DFT results

| crystal | symmetry | case | expt. | functional | remark | result |
|---|---|---|---|---|---|---|
| Ti5HfTe18 | P1, no. 1 | - | - | rVV10 | - | density ρ 6.539 g cm⁻³; mean NN distance 2.865 Å; unit-cell edge length a 7.126 Å; cell length b 9.716 Å; lattice parameter c 10.79 Å; mean Hf–neighbor distance (8 nearest neighbors) 3.022 Å |
| AgScRbCsF6 | R3, no. 146 | - | - | HSE06 | doubtful | hole effective mass (harmonic mean over directions) 2.535 m_0 |
| Ni5Pt3Pd6Al2 | C2 | - | - | HSEsol | doubtful | electronic density of states near the Fermi level (within about 0.4 eV) 0.310 states/eV per atom |
| Cs2SeF2Cl4 | I4/mmm, no. 139 | neutral Se vacancy (VSe), 36-atom cell | - | GGA-PBEsol | doubtful: the moment doesn't fit the electron count, so bands are partly filled on this k-mesh | calculated width of the largest electronic gap close to EF 2.244 eV; calculated energy gap between occupied and unoccupied states 0.000 eV |
| silver gallium telluride | P-4m2, no. 115 | neutral Ag vacancy (VAg), 32-atom cell, from the pure elements | - | GGA-PBEsol | - | energy of formation 0.28 eV |
| U3RuRh2Sn3 | P-6 | - | - | PET-OMat-S (machine-learned potential) | - | formation energy per atom -0.40 eV/atom |
| zirconium diselenide | Pca21, no. 29 | - | - | LAK | - | hole effective mass (harmonic mean over directions) 0.347 m_0 |
| Hf4NO | P21/c, no. 14 | - | - | HISS | - | electronic density of states near the Fermi level (within about 0.4 eV) 0.308 states/eV per atom |
| AlGaPSb | Pm | - | - | GGA-PBEsol | - | B0 65 GPa |
| (11-20)-oriented AlAu6MgBa2 surface | R-3m, no. 166 | 10.3 Å film | - | r²SCAN | - | WF 3.90 eV |
| (11-20)-oriented Sn2CuPd surface | P-3m1, no. 164 | 6.1 Å film | - | GGA-PBEsol | - | surface energy 1.08 J m⁻² |
| zinc oxide | F-43m, no. 216 | substitutional H impurity at the O site (HO), 6.25% H | undoped ZnO (zinc blende, F-43m): band gap 3.27 eV | HSE06 | - | calculated width of the largest electronic gap close to EF 2.752 eV; calculated energy gap between occupied and unoccupied states 0.000 eV |